DFT results

compound & space group & system & theory & remark & result \\
\hline
w-boron nitride & P63mc & +2.4% strain applied along the [1-100] axis & DFT (LDA) & - & electron effective mass m* 0.41 m_0 \\
TaNbRu5Co & Immm & - & DFT-PBE & - & distance from tantalum to the furthest atom in its first coordination sphere 2.732 Å \\
Ga3InSeS3 & P3m1 & -2% strain applied along the [0001] axis & PBEsol+D3(BJ) & - & volume per atom 21.7 Å³/atom \\
TaVO5 & Pmc21 & - & DFT-PBEsol & doubtful: it relaxed to a cell whose proportions differ from the given one's by over 8% & orientationally averaged effective hole mass (harmonic average) 3.750 m_0 \\
AlGa4In2N7 & Imm2 & - & PET-OMat-S+D3(BJ) (machine-learned potential) & without LO-TO splitting & highest Γ-point phonon frequency 707 1/cm \\
ordered GaTe0.5Se0.5 & R3m & - & SCAN & doubtful: it includes the strain energy of another functional's geometry & formation energy per atom -0.47 eV per atom \\
CdSbSnBr & Pmmn & - & SevenNet-l3i5 (machine-learned potential) & - & volume per atom 29.9 Å³/atom \\
SnHfSr2O6 & I4/m & - & optB88-vdW & - & volume per atom 13.9 Å³/atom \\